Calculated properties

r2SCAN predicts that an interstitial N2 molecule in amorphous In-Ga-Zn oxide (In:Ga:Zn = 5:1:3) (charge 0, as an N2 molecule, with N bonded to no metal, and N bonded to no metal) (remark: a learned potential made the glass) has a N-N bond length of 1.096 Å, a highest harmonic wavenumber of the defect's atoms, with the host held of 2366 cm-1 and a mean Bader charge of that N of -0.06 e.

r²SCAN-D4/SMD//B3LYP-D4 predicts that the aqueous reaction H2O2 + Ge(SiH3)4 → H2O + Ge(SiH3)3(OSiH3) (undissociated molecules at 1 mol/L in pure water, no explicit solvent) (remark: checked against only a few measurements) has a Gibbs energy of reaction at 25 °C of -389.4 kJ/mol.

r²SCAN+rVV10 with HSE06 band edges gives Sr_W in 2H-tungsten disulphide (growth conditions chosen to minimise the dopant's formation energy, chemical potentials of -4.94 eV (Sr) and -2.74 eV (W) referenced to the elements) (remark: not converged with the cell's size; not checked against measurements) a formation energy with Fermi level at valence band top (charge 0) of 6.32 eV.

transition-state theory on r²SCAN+rVV10 gives the reaction C6H6N* + H2 → aniline + H* at a full inhibitor layer of aniline (bound by aniline → C6H6N* + ½ H2; 2.0 per nm²) on W (110), bare (1.48 nm² slab cell, gas phase at 10 Pa) (remark: this method missed its lab check on layers' densities and losses; a barrierless path may exist; includes a rearrangement of the surface; the adsorbed molecule has a nearly broken bond; the saddle covers only part of the step) a log10 of the net rate per site in s⁻¹, ignoring competing reactions (150 °C) of -23.6, a log10 of the net rate per site in s⁻¹, ignoring competing reactions (250 °C) of -15.2, a log10 of the net rate per site in s⁻¹, ignoring competing reactions (350 °C) of -9.6 and a log10 of the net rate per site in s⁻¹, ignoring competing reactions (450 °C) of -6.3.

HSE06 predicts that a near-interface Si dangling bond (two Si neighbors and one O neighbor) in the HfO2/nitrided SiO2 gate stack on Si(001) (0.4 Å into the Si from interface 4, the lower (001) face of Si against SiO2, total charge 0, reaction: Si• + H2 → Si-H + H) (remark: one path at one site in one model; the released atom ends up bonded, not free; more than one step, with one saddle converged; this method missed its lab check) has an energy of the transition state relative to the neutral dangling bond alone and H2 in the gas of 0.98 eV.

DD-RSH-CAM predicts that K_i in tetragonal zirconium oxide (remark: a lower state may be missing; the carriers may be the host's own; this method missed its lab check on levels) has a zero phonon line (hole capture at charge 0) of 5.72 eV, a relaxation energy (hole capture at charge 0) of 0.46 eV, a mean phonon energy (hole capture at charge 0) of 78 meV, a lower bound on the Huang Rhys factor (hole capture at charge 0) of 5.9, a classical barrier to nonradiative capture (hole capture at charge 0) of 15.06 eV and an emission peak if radiative (hole capture at charge 0) of 5.26 eV.

PBE0-D3(BJ)//ωB97X-D3(BJ) gives the gas-phase dissociative electron attachment e⁻ + ClNO2 → ClNO + O⁻ (remark: not checked against measurements) a thermochemical threshold energy at 0 K of 1.83 eV.

ωB97X-D3(BJ) gives the reactant complex of the gas-phase reaction Si(CH3)3(OCH3) + Si(NH2)(OSiH3)3 → Si(CH3)3(NHSi(OSiH3)3) + CH3OH (singlet; second reactant: a molecular model of an amino group on oxide; surface modeled: silicon oxynitride) a Si-O distance (bond that the reaction breaks) of 1.67 Å, a Si-O Mayer bond order (bond that the reaction breaks) of 1.00, a H-N distance (bond that the reaction breaks) of 1.01 Å, a H-N Mayer bond order (bond that the reaction breaks) of 0.92, a Si-N distance (bond that the reaction forms) of 4.13 Å and a Si-N Mayer bond order (bond that the reaction forms) of 0.00.

r2SCAN gives the 11 non-hydroxyl O atoms (those within 4 Å of the defect) at interstitial H (charge -1; as a hydroxyl; nearest metals Ga at 2.4 Å, Ga at 2.6 Å, Ga at 2.7 Å, Ga at 2.8 Å and Ga at 2.9 Å) in a-Ga2O3 (remark: not checked against measurements; a learned potential made the glass; metals trap two of the electrons, and in HSE06 such forms are almost never as stable as charge +1; includes a lasting rearrangement of the glass; without the cell's charged background, about 0.2 eV higher per unit of positive charge) a mean initial-state O 1s binding-energy shift (relative to the same atoms without the defect) of 0.01 eV.

r2SCAN predicts that a Ga atom (bonded to 5 O at 1.84 to 2.24 Å) in amorphous multicomponent oxide with In, Ga and Zn cations in a mole ratio of 2:2:1 (pristine structure from quench run 6) (remark: such values missed their lab check; a learned potential made the glass) has a quadrupole coupling C_Q of ⁷¹Ga of 16.3 MHz and a field-gradient asymmetry η of 0.71.

RPBE ΔSCF on r²SCAN+rVV10 geometries gives a surface Al atom (bonded to 6 Ru and 4 Al, and to Br of the adsorbate; 0.1 Å below the adsorbate-free surface's top heavy atom; one of 2 alike) beside reacted SiBr4 (split into BrSi (on Ru), 2 × Br (on Al and Ru) and Br (on Ru)) on pristine RuAl (110) facet (surface coverage 1.00 nm⁻²) (remark: its lab check passed, but had no case like this; its calibration, in a metal, may not carry over; other products may be lower) a core-level Al 2p3/2 binding energy (from the Fermi level, calibrated to one measured line) of 72.38 eV.

PBEsol on HSE06 geometries predicts that W on In's site next to a vacancy of Zn in InGaZnO4 in P2/m (Ga and Zn ordered in rows, charge +2, spin 1/2, on the In site with 6 O at a mean 2.19 Å, about C1 symmetry, nucleus: Ga with 5 O at 1.87 to 2.18 Å, 1.87 Å from the atom with the most spin) (remark: not fully relaxed) has a quadrupole coupling eQVzz/h of ⁶⁹Ga of -9.56 MHz and a net spin on the atom (in its Voronoi cell) of -0.008 electrons.

CCSD(T)//PBE0-D3(BJ) gives the gas-phase reaction BHF2 → BF2 + H (remark: not checked against measurements) a reaction enthalpy at 298 K of 455.2 kJ/mol.

RPBE on r²SCAN geometries gives Mn on Ti's site in TiC in Fm-3m (rich limits set by the pure elements or spontaneous vacancies, ignoring other compounds) (remark: not checked against measurements) a solution energy (Ti-rich, Mn from bulk Mn) of 1.16 eV and a solution energy (C-rich, Mn from bulk Mn) of 0.66 eV.

r²SCAN+rVV10 with HSE06 band edges gives Sc_Mo in 2H-molybdenum(IV) sulfide in P6_3/mmc (remark: a charge may not be stable; this method missed its lab check) a lowest stable charge of -3 e.

transition-state theory on optB88-vdW//r²SCAN+rVV10 predicts that (cyclopentadienyl)tris(dimethylamido)hafnium adsorbed on a full inhibitor layer of butanoic acid (bound by nPrCOOH → C4H7O2* + ½ H2; 6.3 per nm²) on Ru (0001), bare (1.57 nm² slab cell, gas phase at 10 Pa) (remark: not checked against measurements; with estimated vibrations) has a log10 of the equilibrium fractional coverage by the intact molecule, ignoring reactions (250 °C) of -8.3.